First-principles data

| Compound | Symmetry | Case | Method | Remark | Result |
|---|---|---|---|---|---|
| beta-Ga2O3 | C2/m | S on O's site, threefold (two octahedral Ga neighbors) O site, charge +2, S relaxed off the site, no free-carrier scattering, 1e20 defects/cm³ | r2SCAN + T-matrix and Boltzmann transport | this method missed its lab check on dopants that give free carriers | mean inverse phonon lifetime at 1.5 THz from the defect mass difference alone 0.021 ns⁻¹; mean inverse phonon lifetime at 2 THz from the defect mass difference alone 0.075 ns⁻¹; mean inverse phonon lifetime at 3 THz from the defect mass difference alone 0.32 ns⁻¹; mean inverse phonon lifetime at 4 THz from the defect mass difference alone 3.1 ns⁻¹; mean inverse phonon lifetime at 6 THz from the defect mass difference alone 12 ns⁻¹ |
| ZnInGaO4 | R3m | Mn atom occupying a Zn lattice site (Mn(Zn)), ordered model, charge +3, 2 unpaired electrons, no free-carrier scattering, 1e20 defects/cm³ | HSE06 (partly with r2SCAN force constants) + T-matrix and Boltzmann transport | the same calculation in r2SCAN missed its lab check on dopants that give free carriers; leaves out scattering by the defect's spin or reorientation; the real, disordered material conducts heat much less well | mean inverse phonon lifetime at 0.5 THz from the defect mass difference alone 0.00013 ns⁻¹; mean inverse phonon lifetime at 1 THz from the defect mass difference alone 0.0022 ns⁻¹; mean inverse phonon lifetime at 1.5 THz from the defect mass difference alone 0.013 ns⁻¹; mean inverse phonon lifetime at 2 THz from the defect mass difference alone 0.047 ns⁻¹; mean inverse phonon lifetime at 3 THz from the defect mass difference alone 0.55 ns⁻¹; mean inverse phonon lifetime at 4 THz from the defect mass difference alone 2.6 ns⁻¹ |